Computed values

[r2SCAN with a full core hole] amorphous InGaZnO4, O atom (neighbours Ga at 1.85 Å (which has 4 O), In at 2.19 Å (6 O), In at 2.23 Å (6 O), In at 2.63 Å (6 O); 3.93 Å from the defect) at an O vacancy (charge +2; the missing O was bonded to 2 Ga and 1 Zn; nearest metals Ga at 2.3 Å, Zn at 2.4 Å, Ga at 2.4 Å, Ga at 3.1 Å and In at 3.5 Å), 1 eV broadening, energy scale calibrated to ZnO's measured peak (remark: such values missed their lab check; a learned potential made the glass): O K-edge NEXAFS peak position (5th of 5) = 546.2 eV
[rev-vdW-DF2] Si(110) slab with H atoms on the remaining surface sites, band of the antisymmetric deformation of SiH3 bonded to Si (2 modes per cell) at the reacting site after the step SiH3Cl(g) → SiH3* + Cl* (at two bonded surface atoms (bare Si and bare Si)), cell area 1.3 nm² (remark: the product may have lower forms): harmonic vibrational frequency (intensity-weighted average) = 905 cm-1
[r2SCAN+rVV10] hydrogen-covered GaP(001)-(2×2) surface, reaction InCl(g) → InCl* (adsorption of a growth species), one H on each dimer, 1.18 nm² cell (remark: not checked against measurements): adsorption energy (negative if bound) = -0.86 eV
[r2SCAN-D4/SMD//B3LYP-D4 with no outer waters and a literature proton hydration energy] deprotonation of aqueous [VOF2(OH)(H2O)2] to give [VO2F2]⁻, 2 H2O and H⁺ (remark: the same calculation in ωB97M-V/SMD missed its lab check; the method's mean absolute error on like measurements is 4.0 log units): ionisation constant pKa at 25 °C = -3.2
[ωB97X-D3(BJ)] metathesis reaction NbI5 + Zn(C2H5)2 → Nb(C2H5)I4 + Zn(C2H5)I in the gas phase: S(products) − S(reactants) at 298 K and 1 bar = 1.3 J/(mol K), ΣZPE(products) − ΣZPE(reactants) = 2.9 kJ mol⁻¹
[binary-encounter-Bethe (BEB) theory on Hartree-Fock orbitals with an ωB97M-V threshold] gaseous Si(NEt2), name: (diethylamido)silicon (remark: not checked against measurements): maximum total EI cross section = 16.6 Å², electron energy at the ionization cross section maximum = 68 eV
[RPBE on rescaled r2SCAN geometries] titanium(III) nitride (TiN) in Fm-3m, #225, V_N–He complex (remark: not checked against measurements): base-10 logarithm of the number of vacancies per host atom needed to bind half of the helium atoms at 100 °C = -22.8, base-10 logarithm of the number of vacancies per host atom needed to bind half of the helium atoms at 400 °C = -13.3, base-10 logarithm of the number of vacancies per host atom needed to bind half of the helium atoms at 800 °C = -8.9
[r2SCAN with HSE06 band edges] Pb2ZrTiO6 in R3m, interstitial F (remark: a lower state may be missing; a further charge may be stable): q_min (lowest stable charge state) = -1 e
[DFT-LDA] anatase modification of TiO2, coherently strained (001) film, biaxial ε∥ = 0%, I41/amd symmetry (remark: not checked against measurements): strain energy relative to the unstrained cell = 0.0 meV per formula unit, mean in-plane stress σ∥ (tension positive) = 0.0 GPa
[LAK ΔSCF on r2SCAN geometries] In-Ga-Zn oxide (amorphous, 3:1:1 metal atomic ratio), O atom (neighbours Ga at 1.80 Å (which has 4 O), In at 2.06 Å (4 O), Zn at 2.06 Å (5 O); 3.22 Å from the defect) at an O vacancy (charge 0; the missing O was bonded to 3 In and 1 Ga; nearest metals Ga at 1.6 Å, In at 1.8 Å, In at 2.4 Å, In at 2.7 Å and In at 3.4 Å) (remark: not checked against measurements; a learned potential made the glass): XPS chemical shift ΔEb of the O 1s level relative to its mean in the defect-free film = -0.08 eV
[PBE0-D3(BJ)] gas-phase reaction [ZnH(NEt2)]2 → 2 ZnH(NEt2) (remark: not checked against measurements): dissociation enthalpy at 298 K = 124.0 kJ mol⁻¹, reaction entropy at a temperature of 298 K and a pressure of 1 bar = 184 J/(mol K)
[HSE06 hybrid DFT] m-hafnium dioxide, Co dopant on a Hf site (CoHf), charge -1, spin 2, about C1 symmetry, nucleus: Hf with 7 O at 2.04 to 2.26 Å, 3.81 Å from the atom with the most spin: Voronoi spin population of the atom = 0.008 electrons, atomic s spin population ρs (PAW sphere) = 0.001 electrons, net p-electron spin within the atom's projector augmented-wave sphere = 0.001 electrons, d-orbital spin population in the atom's PAW sphere = 0.007 electrons
[r2SCAN ΔSCF on r2SCAN+rVV10 geometries] bare NiAl(110), surface Al atom (bonded to 6 Ni and 2 Al, and to N of the adsorbate; 0.4 Å above the adsorbate-free surface's top heavy atom; one of 2 alike) beside intact adsorbed Zr(NMe2)4, coverage 1.08 per nm² (remark: its lab check passed, but had no case like this; its calibration, in a metal, may not carry over): binding energy of the Al 2p3/2 photoemission line (zero at the Fermi level, calibrated using one measured line) = 72.61 eV
[rev-vdW-DF2] BF2/Rh(211): Bader net charge Q_ads = -0.11 e, work function shift on adsorption at 1 adsorbate per 1.07 nm² = 0.30 eV, top harmonic vibrational frequency of the adsorbed species = 1135 cm-1
[PBE0-D3(BJ)] the gas-phase reaction ZnH(OiPr) → Zn + iPrOH (remark: not checked against measurements): ΔH_298K for the reaction = 24.4 kJ mol⁻¹, reaction entropy at a temperature of 298 K and a pressure of 1 bar = 116 J/(mol K)
[RPBE ΔSCF on r2SCAN+rVV10 geometries] bare (0001)-oriented ruthenium surface, Si atom (in C2H6NSi; bonded to N, and to 3 Ru of the surface) of reacted SiH3(NMe2) (split into C2H6NSi (on Ru) and 3 × H (on Ru)), coverage 0.99 × 10¹⁴ cm⁻² (remark: its lab check passed, but had no case like this; other products may be lower): binding energy of the Si 2p3/2 photoemission line (zero at the Fermi level, calibrated using one measured line) = 99.58 eV
[GGA-PBEsol] titanium monosilicide (TiSi) in Pnma, #62, native Ti interstitial (Ti_i), displacing one Si atom from its lattice site (remark: it's magnetic in only some functionals): local magnetic moment of the Ti defect atom, positive when parallel to the cell's total moment = 0.00 Bohr magnetons
[r2SCAN meta-GGA] amorphous In-Ga-O with In:Ga = 1:2, O atom (bonded to 2 In and 2 Ga; 2.43 Å from the defect) at an O vacancy (charge +2; the missing O was bonded to 1 In and 2 Ga; nearest metals In at 1.9 Å, Ga at 2.0 Å, Ga at 2.1 Å, In at 3.3 Å and In at 3.4 Å) (remark: not checked against measurements; a learned potential made the glass; includes a lasting rearrangement of the glass; without the cell's charged background, about 0.2 eV higher per unit of positive charge; with the core hole its sign may differ): ΔEB(O 1s, initial state) with respect to the pristine-film O average = 0.71 eV, O 1s binding energy shift without final-state effects, relative to the same atom in the absence of the defect = 0.75 eV
[r2SCAN meta-GGA] ferroelectric lithium metaniobate, Ge dopant on a Nb site (GeNb) (remark: this charge state isn't settled): Q_Bader(Ge), q = -3 = 1.77 e
[r2SCAN meta-GGA] carbon (C) in Fd-3m, #227, full screw dislocation, Burgers vector b = 1/2⟨110⟩, ξ = ⟨110⟩, lowest-energy core configuration among those tried, dipole supercell, d_core–core = 10 Å (remark: not checked against measurements; a split core, whose energy depends on the cell; the lowest structure's cores lie off even spacing, which raises its energy a little): core energy for a core radius of one Burgers vector = 1.415 eV/Å, E/L (core + elastic) = 3.086 eV/Å
[GGA-PBEsol] polar orthorhombic (Pca21) ZrO2 with Al on 12.5% of the cation sites and compensating vacancies on 3.12% of the O sites, stress-free, one quasi-random Zr28Al4O62 cell, uniform polarization reversal with oxygen crossing the cation planes, through Pbcm (remark: the same calculation in r2SCAN+rVV10 missed its lab check; the polar phase is strongly distorted; real films switch at far lower fields): homogeneous-switching coercive field from the path's steepest slope, forward = 18.3 MV/cm, homogeneous-switching coercive field from the path's steepest slope, backward = 13.9 MV/cm
[harmonic transition-state theory on r2SCAN+rVV10//rev-vdW-DF2] elementary step CH3C(CH3)O* + O* → CH3C(CH2)O* + OH* on Mo(110) (remark: the same calculation in rev-vdW-DF2 missed its lab check on barriers): log10 of the forward reaction rate per site in s⁻¹ at unit coverages and 200 °C = -0.1, log10 of the forward reaction rate per site in s⁻¹ at unit coverages and 300 °C = 2.1, log10 of the forward reaction rate per site in s⁻¹ at unit coverages and 400 °C = 3.7, log10 of the backward rate constant in site⁻¹ s⁻¹ at 300 °C and unit coverages = 6.1
[r2SCAN meta-GGA] bixbyite indium sesquioxide in Ia-3, #206, C dopant on an O site next to a F dopant on an O site (CO–FO), charge -1, atom: F with 4 In at 2.20 to 2.66 Å and 2 O at 2.62 to 2.73 Å, part of the defect: ground-state Bader charge of F = -0.82 e
[CCSD(T)//ωB97X-D3(BJ)] gas-phase dissociative ionization e⁻ + PtMe3(OH) → PtMe2(OH) + CH3⁺ + 2 e⁻ (remark: not checked against measurements): thermochemical threshold at 0 K = 12.01 eV